formula, symmetry, system, theory, remark, result
ScRuCo2C, P4/mmm, "(001) biaxial strain, ε = -1%", PBEsol, -, net magnetization 0.18 μB/atom
YAuS2, P2/m, -, WC, doubtful: it includes the strain energy of another functional's geometry, enthalpy of formation -1.26 eV/atom
MnRh2Ga, Fm-3m, uniaxial strain ε = -0.75% along [001], HSEsol, -, net magnetization 1.18 μB/atom
MgSnGe2O6, R3, -, HSE06, -, me* 0.34 m_e